Crystal & Space group & Theory & ⟨ω_ph⟩ (HSE06) [cm^-1] & Vibrational zero-point energy (ZPE) with the HSE06 hybrid functional [meV per atom] & Minimum phonon frequency over cell-doubling q-points from HSE06 (negative values denote imaginary frequencies) [cm^-1] & Maximum phonon frequency (HSE06) [cm^-1] & rms vibrational amplitude of oxygen along a single axis at 0 K with the HSE06 hybrid functional [angstrom] & HSE06 mean force constant of O [N/m] \\
\hline
Y3VO6 & No. 148 & harmonic phonons in HSE06 (with PBEsol+U's Born charges) & 333 & 61.9 & 80 & 664 & 0.0553 & 172 \\